DFT results

Task: estimate the r2SCAN meta-GGA result for Ga4Pt3IrLa2 (P-4m2).
Answer: La 5d partial density of states at the Fermi level per eV per La atom 0.93, La 4f partial density of states at the Fermi level per eV per La atom 0.12, Ir 5d partial density of states at the Fermi level per eV per Ir atom 0.40, Pt 5d partial density of states at the Fermi level per eV per Pt atom 0.27, Ga 4s partial density of states at the Fermi level per eV per Ga atom 0.066 and Ga 4p partial density of states at the Fermi level per eV per Ga atom 0.58

Task: estimate the r2SCAN meta-GGA result for Hf2S (P-3m1).
Answer: Hf 5d partial density of states at the Fermi level per eV per Hf atom 0.33 and S 3p partial density of states at the Fermi level per eV per S atom 0.021